- O adsorbed on monolayer Co on Cu(111) under +6% strain: r²SCAN (VASP) O adsorption energy at 1/4 ML -3.67 eV, O adsorption energy from 1/4 to 1/2 ML -2.35 eV, change in work function at 1/4 ML -0.15 eV, upright O vibration at 1/4 ML 419 cm⁻¹
- O adsorbed on monolayer Cu on Pd/Ru(0001) under +3.8% strain: PET-MAD (a learned potential) O adsorption energy at 1/4 ML -3.11 eV, O adsorption energy from 1/4 to 1/2 ML -2.26 eV, O adsorption energy from 1/2 to 1 ML -0.822 eV, upright O vibration at 1/4 ML 327 cm⁻¹